Computed values

(1 0 1)-oriented Be₂BaN₂ surface (I4/mcm), 4.7 Å thick layer by r2SCAN => surface energy γ 0.81 J/m^2
(1 0 0)-oriented Ni₂MnW surface (I4/mmm), 3.5 Å thick layer by PBEsol => surface energy γ 2.96 J/m^2
(0 0 1)-oriented ordered Hf₀.₅Ti₀.₅N surface (I4₁/amd), 4.4 Å thick layer by r2SCAN+rVV10 (remark: doubtful: it includes the strain energy of another functional's geometry) => surface energy γ 1.87 J/m^2
(0 0 1)-oriented SnIn surface (Pmmn), 6.7 Å thick layer by HISS (remark: doubtful: it includes the strain energy of another functional's geometry) => surface energy γ 0.22 J/m^2
(1 1 0)-oriented AlInScY surface (F4̄3m), 10.0 Å thick layer by PBEsol => surface energy γ 1.15 J/m^2
(112̄0)-oriented V₂TiC₂ surface (R3̄m), 5.9 Å thick layer by PBEsol => surface energy γ 3.55 J/m^2
(1 1 0)-oriented IrTaTi₂ surface (P4/mmm), 6.5 Å thick layer by WC (remark: doubtful: it includes the strain energy of another functional's geometry) => surface energy γ 2.45 J/m^2
(0 1 0)-oriented YAsS surface (Pnma), 3.8 Å thick layer by PET-MAD-S 1.6 (machine-learned potential) => surface energy γ 0.58 J/m^2